Computed values

## N-terminated (10-11) surface of epsilon-phase TaN containing one Zr-on-Ta point defect at a depth of 0.9 Å
rev-vdW-DF2 results
h_Zr above the clean-surface top atomic plane: -0.74 Å
Zr displacement from the ideal lattice site: 0.15 Å
Zr–N nearest-neighbour distance: 2.11 Å
Zr–Ta nearest-neighbour distance: 2.99 Å
Bader charge on Zr: 1.67 e
maximum relaxation distance of any host atom: 0.17 Å

## α-AlF3(01-12) at its sixfold-coordinated site, ligand transfer F* + NbCl5 → Cl* + NbFCl4, which hands Cl to a top Al atom (originally bonded to 6 F), simulation cell with a 1.92 nm² cross-section parallel to the surface
rev-vdW-DF2//r2SCAN+rVV10 results
remark: not checked against measurements
pre-reaction adsorption energy, negative for a bound state: -1.46 eV
overall reaction energy, separated reactants to separated products: 0.13 eV
E(adsorbed products) − E(separated reactants): -1.23 eV
product desorption energy: 1.36 eV

## aqueous etch step in which acetic acid breaks the Ga-As bond of the GaAs model cluster Ga(OH)2(H2O)-AsH2, microsolvated by 3 extra waters, 1 mol/L etchant, metal binds the entering ligand first
ωB97M-V/C-PCM//B3LYP-D4 results
remark: this method missed its lab check; in ωB97M-V/SMD it lies below a neighboring minimum, so is no barrier from that side; includes the metal's uptake of water; the metal may hold too few waters
first transition-state free energy with respect to infinitely separated reactants (gallium–oxygen bond formation and hydrogen transfer, 25 °C): -17.3 kJ mol⁻¹

## otherwise hydrogen-terminated Si(110) surface, band of the Ge-H stretch of GeH bonded to Ge and two Si (one mode per cell) at the reacting site before the step CH3* + H* → CH4(g) (at two bonded surface atoms (Ge-CH3 and Ge-H)), cell covering 1.3 square nanometres
r2SCAN+rVV10 results
remark: not checked against measurements
infrared intensity per cell for polarization perpendicular to the surface: 17 km/mol

## SiO2(101) surface (α-cristobalite) bearing 4.9 OH/nm² as single silanols, reaction O-Mn(EtCp)* + NH3 → O-Mn(NH2)* + EtCpH (co-reactant's ligand exchange; following O-H* + Mn(EtCp)2 → O-Mn(EtCp)* + EtCpH; the grafted Mn is bonded to one O and one OH of the surface), cell cross-section 1.63 nm² parallel to the surface
RPBE//r2SCAN+rVV10 results
remark: not checked against measurements; other bonds change too
reaction energy ΔE, separated reactants → separated products: -0.63 eV
reaction energy excluding product desorption (separated reactants to adsorbed products): -0.70 eV
desorption energy of the gaseous product: 0.07 eV

## reaction in which peracetic acid oxidizes the Si–Ge bond of the SiGe model cluster Si(OH)3–Ge(GeH3)3 in water, 3 extra explicit H2O, [etchant] = 1 M, multistep oxidation pathway
PBE0-D3(BJ)/SMD//B3LYP-D4 results
remark: this method missed its lab check; the change with temperature is unreliable; ωB97M-V's barriers for Ge and SiGe are far above those from measured etch rates
log10 of the per-bond transition state theory rate in s⁻¹ at 80 °C in 1 M etchant: 1.2

## zinc-blende GaAs, substitutional Se impurity at the As site next to an As vacancy, total magnetic moment 1 μB for q = +1 and 0 μB for q = 0
HSE06 results
remark: one charge is never the lowest (negative U); one vibration describes it poorly; from an extrapolated curve; such values missed their lab check
SHR in charge state +1, from the geometry of charge state 0: 53

## one Br atom on free-standing graphene with a 21.8° tilt boundary of pentagons and heptagons
transition-state theory on RPBE-D3(0) on r2SCAN+rVV10 geometries results
remark: not checked against measurements; bonds of the sheet break open; a lower site may be missing; the atom probably desorbs more easily than it passes; rough, by a factor of ten or more; no tunnelling
base-10 logarithm of the through-sheet barrier-crossing rate in s⁻¹ (from the landing position, 25 °C): -156.0
base-10 logarithm of the through-sheet barrier-crossing rate in s⁻¹ (from the landing position, 400 °C): -63.2

## gaseous Te(NEt2)(OH), name: (diethylamido)(hydroxo)tellurium
binary-encounter-Bethe (BEB) theory on Hartree-Fock orbitals with an ωB97M-V threshold results
remark: not checked against measurements
total electron-impact ionization cross section at 10 eV: 0.645 Å²
total electron-impact ionization cross section at 12 eV: 1.49 Å²
total electron-impact ionization cross section at 15 eV: 3.19 Å²
total electron-impact ionization cross section at 20 eV: 7.17 Å²
total electron-impact ionization cross section at 30 eV: 13.1 Å²
total electron-impact ionization cross section at 50 eV: 18.0 Å²

## Si diffusion along the coincidence interface of Ru(0001) with Si-terminated 3C-SiC(111), matched at 4:3 surface cells, rotated by 30°, SiC strained by 1.4% and 1.4%
PBEsol results
remark: the same calculation in r2SCAN missed its lab check; an idealized interface
energy penalty for substitutional occupancy by Si relative to its most stable state there: 0.00 eV
energy of the Si–vacancy pair on the Ru lattice sites above the Si ground-state configuration there: 1.78 eV
relative stability of the Si interstitial/interstitialcy (energy above the lowest-energy Si state there): 2.40 eV

## substitutional Ta on the Al sublattice at the (211) twin boundary in θ-CuAl2, 1 solute atom per 0.74 nm²
r2SCAN results
remark: not checked against measurements
Δ(2γ_int) per solute atom in the Rice-Wang model, solute in the as-cleaved position (negative = embrittling): 1.67 eV
W_sep(segregated) − W_sep(clean), as-cleaved solute position: 0.36 J m-2
E_seg^FS (substitutional in bulk CuAl2 → as-cleaved surface site, negative = bound): 1.02 eV

## cubic RuSi (Pm-3m, No. 221), Br bound to the Ru vacancy, Br adjacent to 8 Si and 4 Ru, including the cost of creating the vacancy, HBr as Br source with H2 as by-product, elemental reservoir for the removed Ru
r2SCAN results
remark: not checked against measurements
solution energy without ZPE correction: 8.47 eV
heat of solution with zero-point correction: 8.47 eV